First-principles data

We ran scalar-relativistic Hartree-Fock on an isolated neutral H–P atom pair (lowest state found, E(AB) − E(A) − E(B)) (remark: not checked against measurements) and found that its interaction energy (0.25 Å apart) is 253.6 eV, its interaction energy (0.3 Å apart) is 179.8 eV, its interaction energy (0.35 Å apart) is 133.7 eV, its interaction energy (0.4 Å apart) is 102.1 eV, its interaction energy (0.45 Å apart) is 78.96 eV and its interaction energy (0.5 Å apart) is 61.16 eV.
We ran scalar-relativistic MP2 on an isolated neutral As–Ru atom pair (lowest state found, E(AB) − E(A) − E(B)) (remark: not checked against measurements) and found that its interaction energy (1 Å apart) is 161.8 eV, its interaction energy (1.1 Å apart) is 100.1 eV, its interaction energy (1.2 Å apart) is 60.92 eV, its interaction energy (1.3 Å apart) is 36.23 eV, its interaction energy (1.4 Å apart) is 20.62 eV and its interaction energy (1.6 Å apart) is 4.701 eV.
We ran scalar-relativistic MP2 on an isolated neutral F–Sn atom pair (lowest state found, E(AB) − E(A) − E(B)) (remark: not checked against measurements) and found that its interaction energy (1.1 Å apart) is 42.90 eV, its interaction energy (1.2 Å apart) is 23.53 eV, its interaction energy (1.3 Å apart) is 11.48 eV, its interaction energy (1.4 Å apart) is 4.145 eV, its interaction energy (1.5 Å apart) is -0.234 eV and its interaction energy (1.6 Å apart) is -2.774 eV.
We ran scalar-relativistic CCSD(T) on an isolated neutral Ar–Y atom pair (lowest state found, E(AB) − E(A) − E(B)) (remark: not checked against measurements) and found that its interaction energy (0.35 Å apart) is 3519.0 eV, its interaction energy (0.4 Å apart) is 2518.7 eV, its interaction energy (0.45 Å apart) is 1789.6 eV, its interaction energy (0.5 Å apart) is 1306.0 eV, its interaction energy (0.6 Å apart) is 757.8 eV and its interaction energy (0.7 Å apart) is 478.5 eV.
When an isolated neutral C–Ne atom pair (lowest state found, E(AB) − E(A) − E(B)) is calculated with scalar-relativistic PBE0 (remark: not checked against measurements), the interaction energy (0.7 Å apart) is 53.46 eV, the interaction energy (0.8 Å apart) is 30.61 eV, the interaction energy (0.9 Å apart) is 18.13 eV, the interaction energy (1 Å apart) is 11.18 eV, the interaction energy (1.1 Å apart) is 7.197 eV and the interaction energy (1.2 Å apart) is 4.807 eV.
When an isolated neutral V–W atom pair (lowest state found, E(AB) − E(A) − E(B)) is calculated with scalar-relativistic MP2 (remark: not checked against measurements; lacks spin-orbit coupling, which matters here; less sure, as one determinant describes the pair poorly; far from CCSD(T), as second order isn't enough), the interaction energy (1.8 Å apart) is -8.282 eV.
We ran scalar-relativistic ωB97M-V on an isolated neutral P–Sn atom pair (lowest state found, E(AB) − E(A) − E(B)) (remark: not checked against measurements) and found that its interaction energy (0.6 Å apart) is 817.8 eV, its interaction energy (0.7 Å apart) is 498.4 eV, its interaction energy (0.8 Å apart) is 300.4 eV, its interaction energy (0.9 Å apart) is 185.0 eV, its interaction energy (1 Å apart) is 117.6 eV and its interaction energy (1.1 Å apart) is 76.89 eV.
When an isolated neutral H–Ca atom pair (lowest state found, E(AB) − E(A) − E(B)) is calculated with scalar-relativistic CCSD(T) (remark: not checked against measurements; less sure, as one determinant describes the pair poorly), the interaction energy (0.8 Å apart) is 17.88 eV.